Q: What does HSE06 give for interstitial Co in zinc-blende GaAs (space group F-43m) (charge +1, spin 1, about Td symmetry, nucleus: As with 4 Ga at 2.47 to 2.49 Å and 1 Co at 2.83 Å, 2.83 Å from the atom with the most spin, mean of 6 alike) (remark: the isotropic part lacks core polarization; in a test radical the isotropic part was over 25% off the all-electron value)?
A: The ⁷⁵As isotropic hyperfine coupling constant a<sub>iso</sub> is 36.4 MHz and the ⁷⁵As dipolar hyperfine coupling A<sub>dip</sub> (A∥ = A<sub>iso</sub> + 2A_dip) is 1.81 MHz.